Computed values

[rev-vdW-DF2] Nb on W's site beside C on Se's site in free-standing monolayer 2H-WSe2 (remark: not checked against measurements): pairing energy for neutral defects (energy cost of separating the pair) = -0.11 eV